First-principles data

Task: estimate the TASK on r2SCAN+rVV10 geometries result for a shorted capacitor of polar (Pca21) Hf0.5Zr0.5O2 (111) between Ir(111) electrodes (6 cation planes thick, ordered alloy, fcc Ir strained to fit the film, abrupt single-domain model, polarization counted from cubic fluorite, with 1 O removed for each outermost cation at its top interface, polarized toward the top interface) (remark: the same calculation in HSE06 missed its lab check).
Answer: Φ_n (P pointing away from the interface) 2.38 eV, φ_Bn at the interface where P points from the film into the electrode 1.57 eV, hole Schottky barrier height with polarization pointing away from the interface 2.90 eV and p-type SBH (polarization into the interface) 3.71 eV

Task: estimate the rev-vdW-DF2//r2SCAN+rVV10 result for a neutral Al atom on Ga's site in clean GaP(001) with the (2×4) mixed-dimer reconstruction (A = 2.36 nm² per surface cell) (remark: r2SCAN+rVV10 missed its lab check).
Answer: segregation energy, 6th atomic layer → first (top) atomic layer (negative = favourable) 0.57 eV, segregation energy from the sixth atomic layer to the second atomic layer (a fourfold site next to one cation) (negative if favourable) 0.13 eV, segregation energy from the sixth atomic layer to the second atomic layer (a fourfold site next to two cations) (negative if favourable) 0.43 eV, segregation energy from the sixth atomic layer to the second atomic layer (a threefold site next to one cation) (negative if favourable) 0.47 eV and segregation energy from layer 6 to layer 4, negative if favorable -0.03 eV